First-principles data

We ran VASP (PBEsol) on AlSb with 10% AlAs, doped with 10^20.1 cm⁻³ Hg, grown at 900 °C with anion share 0.75 (remark: in holes, at the solubility limit) and found that its doping limit in cm⁻³ (log10) is 19.83.
When the (10$\bar{1}$0) face of Zr$_2$N$_2$Se in #194 (a different cut) is calculated with r2SCAN+rVV10 (remark: may be polar), the γ$_{surf}$ is 2.17 J/m2.
We ran r2SCAN+rVV10 on Lu$_3$SbS$_6$ in #15 and found that its net magnetization is 0.00 μB/atom.
When LaYSiI in P3m1 (face: (0 0 1)) is calculated with r2SCAN, with faces that a learned potential relaxed and DFT didn't, the 5 nm particle formation energy from slabs optimized with a machine learning potential rather than DFT is -0.848 eV per atom.